r2SCAN+rVV10 run on hydroxylated α-cristobalite SiO₂(101) (single silanols, 4.9 OH/nm²), reaction Al-O-H* + SiMe3(NMe2) → Al-O-SiMe3* + HNMe2 (next cycle's ligand exchange; following O-H* + AlMe3 → O-AlMe2* + CH4 and then O-AlMe2* + H2O → O-AlMe(OH)* + CH4 and then O-AlMe(OH)* + H2O → O-Al(OH)2* + CH4; the grafted Al is bonded to one O and one OH of the surface), 1.63 nm² cell (remark: the starting surface has a lower form) finished: length of the newly formed Si–O bond in the product = 1.66 angstrom, length of the newly formed H–O bond in the product = 1.00 angstrom